{"compound": "melt-quenched amorphous In0.12As0.29Se0.59", "method": "r2SCAN+rVV10", "remark": "a learned potential made the glass", "mass density [g/cc]": 4.794, "Young's modulus (Y) [GPa]": 21.1, "mean coordination number (MCN)": 2.80, "mean nearest-neighbour bond distance [Å]": 2.535, "formation energy per atom [eV per atom]": -0.193}
{"compound": "melt-quenched amorphous SiYOxNy (Si:Y = 91:9, O:N = 83:17)", "method": "r2SCAN+rVV10", "remark": "a learned potential made the glass", "mass density [g/cc]": 2.644, "Young's modulus (Y) [GPa]": 95.2, "mean cationic coordination number ⟨CN⟩": 4.15, "mean nearest-neighbour bond distance [Å]": 1.729, "formation energy per atom [eV per atom]": -2.66}
{"compound": "melt-quenched amorphous Zn0.67Ge0.17Ga0.16O1.25", "method": "r2SCAN+rVV10", "remark": "a learned potential made the glass", "mass density [g/cc]": 5.305, "Young's modulus (Y) [GPa]": 91.1, "mean cationic coordination number ⟨CN⟩": 4.31, "mean nearest-neighbour bond distance [Å]": 1.935, "formation energy per atom [eV per atom]": -1.70}
{"compound": "amorphous As49Se51", "method": "r2SCAN+rVV10", "remark": "a learned potential made the glass", "mass density [g/cc]": 4.468, "Young's modulus (Y) [GPa]": 17.0, "mean coordination number (MCN)": 2.49, "formation energy per atom [eV per atom]": -0.0184}
{"compound": "amorphous Sb21Ge9Se70", "method": "r2SCAN+rVV10", "remark": "a learned potential made the glass", "mass density [g/cc]": 4.755, "Young's modulus (Y) [GPa]": 17.4, "mean coordination number (MCN)": 2.45, "mean nearest-neighbour bond distance [Å]": 2.517, "formation energy per atom [eV per atom]": -0.133}
{"compound": "melt-quenched amorphous Si0.71P0.18Li0.11O1.925", "method": "r2SCAN+rVV10", "remark": "a learned potential made the glass", "mass density [g/cc]": 2.248, "Young's modulus (Y) [GPa]": 58.8, "mean cationic coordination number ⟨CN⟩": 3.96, "mean nearest-neighbour bond distance [Å]": 1.638, "formation energy per atom [eV per atom]": -2.80}
{"compound": "amorphous Co38Ni38P24", "method": "r²SCAN", "remark": "a learned potential made the glass", "mass density [g/cc]": 7.927, "mean coordination number (MCN)": 11.7, "mean nearest-neighbour bond distance [Å]": 2.464, "formation energy per atom [eV per atom]": -0.220}
{"compound": "a-Co0.81B0.19", "method": "r²SCAN", "remark": "a learned potential made the glass", "mass density [g/cc]": 8.410, "mean coordination number (MCN)": 12.2, "mean nearest-neighbour bond distance [Å]": 2.405, "formation energy per atom [eV per atom]": 0.0444}